An O atom (neighbours Ga at 1.87 Å (which has 4 O), Ga at 1.87 Å (4 O), Zn at 1.97 Å (4 O); 2.53 Å from the defect) at an O vacancy (charge 0; the missing O was bonded to 2 Ga and 1 Zn; nearest metals Ga at 1.4 Å, Ga at 1.6 Å, Zn at 2.3 Å, Ga at 2.8 Å and Ga at 3.2 Å) in amorphous GaZnO_x (Ga/Zn = 5/1) was studied in HSE06 on r2SCAN geometries (remark: such values missed their lab check; a learned potential made the glass), where its quadrupole coupling C_Q of ¹⁷O equals 5.36 MHz and its field-gradient asymmetry η equals 0.41. Within r2SCAN ΔSCF on r2SCAN+rVV10 geometries, an O atom (in F4HO2W; bonded to O and W) of the adsorbed product of the step O-WF5* + H2O2 → O-WF4(OOH)* + HF (earlier: WF6 binds at O-H and loses F as HF) on (101)-oriented α-cristobalite SiO2 with a single-silanol surface concentration of 4.9 × 10¹⁴ cm⁻² (adsorption density 0.61 nm⁻²) (remark: its lab check passed, but had no case like this; the product may have lower forms) is found to have an initial-state part of the O 1s shift (relative to the substrate's own line) of 2.42 eV. Within r2SCAN meta-GGA, the Ag_Cd-P_Te complex in sphalerite-type CdTe (charge +2, atom: Te with 1 P at 2.58 Å and 3 Cd at 2.86 to 2.96 Å, 2.6 Å from the defect) is found to have a Bader charge of Te (ground state) of -0.32 e and a change in the Bader charge of Te (from the perfect crystal) of 0.28 e. Within r2SCAN+rVV10, GaN:Mg,Ge (4.17 and 4.17 cat%, respectively), layered hexagonal structure with the layers fixed flat (fully relaxed, single Ga44Mg2Ge2N48 SQS) is found to have a volume per cation site of 22.17 Å³ and a c/a ratio of 1.412. a PbZr0.5Ti0.5O3(001) thin-film capacitor (polar tetragonal P4mm phase) with Co-terminated CoAl(001) electrodes at zero bias (short circuit) (16 cation planes thick, ending in (Zr,Ti)O2 below and PbO above, ordered alloy, CsCl-type CoAl strained to fit the film, abrupt single-domain model, polarized toward the top interface, at the interface that the polarization points away from) was studied in r2SCAN+rVV10 (remark: not checked against measurements), where its areal density of contacts from the film's Ti to the electrode's Co equals 12.6 per nm², its shortest length of contacts from the film's Ti to the electrode's Co equals 2.89 Å, its mean length of contacts from the film's Ti to the electrode's Co equals 2.97 Å, its areal density of contacts from the film's Zr to the electrode's Al equals 3.1 per nm², its shortest length of contacts from the film's Zr to the electrode's Al equals 3.44 Å and its mean length of contacts from the film's Zr to the electrode's Al equals 3.44 Å. MoBr4 adsorbed on Mo(110) with a precoverage of 3.6 C2H5 nm⁻² (simulation cell of 1.12 nm² in the surface plane) was studied in rev-vdW-DF2 (remark: an adsorbed state may be short-lived), where its shortest bond from adsorbate Mo to surface Mo equals 2.54 Å, its shortest bond from adsorbate Br to surface Mo equals 2.69 Å and its longest Mo-Br bond length within the adsorbate equals 2.76 Å. The Cd_Ga-Cd_Ga complex in zincblende GaP (charge -1, spin 1/2, about C2v symmetry, nucleus: P with 4 Ga at 2.35 to 2.36 Å, 3.74 Å from the atom with the most spin, mean of 4 alike) was studied in PBEsol on HSE06 geometries, where its net spin on the atom (in its Voronoi cell) equals 0.017 electrons. Interstitial H in ZnTe (space group F-43m) (net spin 1 μB at charge 0 and 0 μB at charge -1) was studied in HISS (remark: one charge is never the lowest (negative U); one vibration describes it poorly; such values missed their lab check), where its effective phonon energy (charge 0, along the 0/-1 configuration coordinate) equals 18 meV, its Huang Rhys factor (charge -1, from the geometry of charge 0) equals 83 and its effective phonon energy (charge -1, along the 0/-1 configuration coordinate) equals 21 meV. one Sr atom on a free-standing h-BN sheet, one layer thick, with a 21.8° grain boundary built from 5-7 dislocation cores with N-N bonds was studied in rev-vdW-DF2 on r2SCAN+rVV10 geometries (remark: the same calculation in r2SCAN+rVV10 missed its lab check), where its binding energy (at its deepest site, against the free atom, positive if bound) equals 1.73 eV, its energy relative to the free atom (at the transition state for passing through) equals 3.46 eV, its energy relative to an adatom on the pristine sheet (at its deepest site) equals -1.51 eV and its energy relative to an adatom on the pristine sheet (at the transition state for passing through) equals 3.68 eV. Within r2SCAN on r2SCAN+rVV10 geometries, a surface Ru atom (bonded to 9 Ru, and to Si of the adsorbate; 1.2 Å below the adsorbate-free surface's top heavy atom) beside intact adsorbed SiH2 on Ru(0001), with a quarter layer of O in hcp hollows (2×2) (coverage 0.99 per nm²) (remark: a bond of the surface opens) is found to have a Bader charge of Ru (ground state) of -0.29 e and a Bader charge of Ru (with the core hole, counting its charge) of -0.56 e. The reaction Ga(OCH3)* + 2 F* → GaF2(OCH3)(g) at the added Ga atom (originally bonded to 6 F) on GaF3(01-12) with a single GaF3 unit added (lateral cell area of 2.01 nm²) was studied in rev-vdW-DF2//r2SCAN+rVV10 (remark: not checked against measurements; a state may be metastable), where its desorption energy of the etch product equals 2.75 eV. Within r2SCAN+rVV10 on r2SCAN geometries, an extra Zn atom in amorphous SnO2 (Fermi level at mid-gap) (remark: not checked against measurements; a learned potential made the glass) is found to have a most stable charge state of 2 e. Rh (space group No. 225) (under uniaxial tension along [221], all other stress components relaxed) was studied in r2SCAN meta-GGA, where its volume change (at 1% tensile strain) equals 0.5 %, its volume change (at 2.5% tensile strain) equals 1.4 %, its volume change (at 5% tensile strain) equals 2.7 % and its volume change (at 7.5% tensile strain) equals 3.9 %. The C_N-Mg_B complex in cubic BN (charge -1, spin 1/2, about C3v symmetry, nucleus: B with 4 N at 1.56 to 1.57 Å, 2.71 Å from the atom with the most spin, mean of 3 alike) was studied in r2SCAN on HSE06 geometries (remark: in a test radical the isotropic part was over 25% off the all-electron value), where its isotropic ¹¹B hyperfine coupling a equals -0.45 MHz and its axial ¹¹B hyperfine coupling b (A∥ = a + 2b) equals 1.11 MHz. The Mn_Cu-B_i pair in Cu (space group No. 225) (separated by 2.06 Å, 4 host atoms adjacent to both, 5 Cu around B, 108-site supercell) was studied in r2SCAN meta-GGA, where its magnetic moment of Mn equals 3.61 μB and its magnetic moment of B equals 0.09 μB. perovskite PbTiO3 with 6 Zr for Ti in 8 formula units (one quasi-random cell, stress-free) was studied in HSE06 on r2SCAN+rVV10 geometries (remark: not checked against measurements), where its energy relative to 0.25 perovskite PbTiO3 + 0.75 perovskite PbZrO3 equals 43.9 meV per formula unit.